Simulation summary

With PET-MAD, by classical dynamics at 300 K, we obtain for Mg5P4Sr (P-3m1) (temperature: 2400) a linear expansion coefficient α at 300 K from uMLIP molecular dynamics of 17.0 10⁻⁶/K.